We ran HSE06-D3(BJ)//r2SCAN+rVV10 with a CCSD(T) cluster correction on the etch step (*O)Si(OH)3 + H2O(g) + H2O(g) → *OH + H2O(g) + Si(OH)4(g) (H2O breaking the last Si-O back bond, with a second H2O as the proton's relay; once the site has reacted with 2 H2O) on amorphous SiO2 with 4.1 OH per nm² (at the Si that starts bonded to O at 1.61, O at 1.61, O at 1.63 and O at 1.65 Å, whose 1.63 Å bond breaks, 1.45 nm² cell) (remark: r2SCAN+rVV10 missed its lab check on barriers; a higher saddle may lie on the way; one patch of a glass that a learned potential made; one site of one small amorphous model; the surface is metastable, as it has a lower form) and found that its activation barrier (from the adsorbed state) is 1.82 eV, its transition-state energy (relative to the separated reactants) is 0.53 eV, its reverse barrier (from the adsorbed products) is 1.22 eV and its overall barrier (largest rise from any state to a later one, desorption included) is 2.05 eV. When the reaction Ge2H6(g) → Ge2H5* + H* (dissociative adsorption; Ge2H5 goes to the Ge atom and H to the Si atom) at the two atoms of one dimer (bare Si and bare Ge) on otherwise hydrogen-terminated Si(001) 2x1 surface (lateral cell area of 2.36 nm²) is calculated with ωB97M-V//r2SCAN+rVV10 (remark: r2SCAN+rVV10 missed its lab check on barriers), the activation barrier (from the adsorbed state) is 0.45 eV, the transition-state energy (relative to the separated reactants) is -0.20 eV, the reverse barrier is 2.40 eV and the overall barrier (largest rise from any state to a later one) is 0.45 eV. We ran RPBE//r2SCAN+rVV10 on the reaction GeH4(g) → GeH3* + H* (dissociative adsorption) at two bonded surface atoms (bare Ge and bare Ge) on Ge(110) surface with all other surface sites capped by H (lateral cell area of 1.36 nm²) (remark: r2SCAN+rVV10 missed its lab check on barriers) and found that its activation barrier (from the adsorbed state) is 0.87 eV, its transition-state energy (relative to the separated reactants) is 1.04 eV, its reverse barrier is 1.94 eV and its overall barrier (largest rise from any state to a later one) is 1.04 eV. When the etch step (*Si)SiF3 + HF(g) + H2O(g) → *SiH + H2O(g) + SiF4(g) (HF breaking the last Si-Si back bond, with H2O as the proton's relay; once the site has reacted with 2 HF) on H-terminated Si(111) with one H per top-layer Si atom (A = 1.15 nm² per surface cell) is calculated with HSE06-D3(BJ)//r2SCAN+rVV10 (remark: r2SCAN+rVV10 missed its lab check on barriers; a lower path may exist), the activation barrier (from the adsorbed state) is 1.30 eV, the transition-state energy (relative to the separated reactants) is 0.55 eV, the reverse barrier (from the adsorbed products) is 1.86 eV and the overall barrier (largest rise from any state to a later one, desorption included) is 1.30 eV. When the reaction SiH2Cl* + H* → SiH2* + HCl(g) (elimination from an adsorbed fragment; the group's Cl leaves with the other site's H, and its Si atom bonds to that site) at an atom of a step's edge and a top atom bonded to it (C-SiH2Cl and Si-H) on otherwise H-passivated 4H-SiC(0001) surface with bilayer-high steps (lateral cell area of 2.62 nm²) is calculated with RPBE//r2SCAN+rVV10 (remark: not checked against measurements), the activation barrier (from the start of the path) is 2.46 eV and the reverse barrier (from the adsorbed products) is 0.40 eV. When the reaction N-H* + Si(nBu)(OH)3 → N-Si(nBu)(OH)2* + H2O (Si(nBu)(OH)3 = butyltrihydroxysilane) on NH$_2$/NH-terminated amorphous Si$_3$N$_4$ (4.3 NH$_2$/nm², 4.3 NH/nm²) (slab cell with a surface area of 1.16 nm²) is calculated with r2SCAN+rVV10 (remark: this method missed its lab check on barriers; its edge-sharing tetrahedra may be unusually reactive; one patch of a glass that a learned potential made; the slab has a lower form), the activation barrier (from the adsorbed state) is 1.55 eV and the transition-state energy (relative to the separated reactants) is 0.11 eV. We ran r2SCAN+rVV10 on the reaction CHO2* + H2O → HCOOH + OH* at a full inhibitor layer of HCOOH (bound by HCOOH → CHO2* + ½ H2; 6.7 per nm²) on pristine Cu(111) (slab cell with a surface area of 1.48 nm²) (remark: this method missed its lab check on layers' densities and losses; includes a rearrangement of the surface) and found that its activation barrier (from the adsorbed state) is 0.50 eV. We ran rev-vdW-DF2//r2SCAN+rVV10 on the etch step *HfF5 + *O + HF(g) + H2O(g) → *HfF5-F + *O-H + H2O(g) (HF splitting its H-F bond over HfF5 and O, with H2O as the proton's relay) on amorphous HfO$_2$ with 6.7×10¹⁴ F atoms/cm² (at a site where one Hf atom starts bonded to F at 1.89, F at 2.06, F at 2.09, F at 2.15, F at 2.16, O at 1.96 Å, 1.19 nm² cell) (remark: not checked against measurements; a barrierless path may exist; a higher saddle may lie on the way; a lower path may exist; one patch of a glass that a learned potential made; one site of one small amorphous model; the saddle may be that of another motion; the surface is metastable, as it has a lower form) and found that its activation barrier (from the adsorbed state) is 0.80 eV, its transition-state energy (relative to the separated reactants) is -0.93 eV and its reverse barrier (from the adsorbed products) is 0.46 eV. We ran optB88-vdW//r2SCAN+rVV10 on the reaction O-H* + Mo(NtBu)2(NMe2)2 → O-Mo(NtBu)2(NMe2)* + HNMe2 (Mo(NtBu)2(NMe2)2 = bis(tert-butylimido)bis(dimethylamido)molybdenum) at a full inhibitor layer of aniline (bound by aniline + OH* → C6H6N* + H2O; 4.5 per nm²) on a-Al$_2$O$_3$ slab with 7.2 surface OH per nm² (slab cell with a surface area of 1.11 nm²) (remark: not checked against measurements; a surface atom is drawn up, over an unknown barrier; crowded by its periodic images; from a constrained structure, not a true saddle; one patch of a glass that a learned potential made; the slab has a lower form) and found that its activation barrier (from the adsorbed state) is 10.84 eV. When the reaction MoO2Cl2 → MoOCl2* + O* on bare cubic TaN(100), distorted (slab cell with a surface area of 1.54 nm²) is calculated with RPBE//r2SCAN+rVV10 (remark: r2SCAN+rVV10 missed its lab check on barriers; a higher saddle may lie on the way; its electronic state is in doubt; other bonds change too; the ideal slab's distortion is peculiar to this cell; the saddle may be that of another motion), the activation barrier (from the adsorbed state) is 1.08 eV and the transition-state energy (relative to the separated reactants) is -2.95 eV.